Boltzmann equation in the hybrid HSE06 gives CaMnF6 in #148 a HSE06-BTE average phonon linewidth normalized by frequency at room temperature of 12.72 %.

Boltzmann equation in the hybrid HSE06 gives Na4Cu3FeO8 in #166 a HSE06-BTE average phonon linewidth normalized by frequency at room temperature of 1.30 %.

Boltzmann equation in the hybrid HSE06 gives La2FeAlO6 in R-3 (temperature: 300) a HSE06-BTE average phonon linewidth normalized by frequency at room temperature of 3.36 % and a relative coherence contribution to the lattice thermal conductivity at room temperature (BTE, HSE06) of 15.61 %.

Boltzmann equation in the hybrid HSE06 gives chalcopyrite CdSnAs2 (temperature: 300) a HSE06-BTE average phonon linewidth normalized by frequency at room temperature of 1.31 %.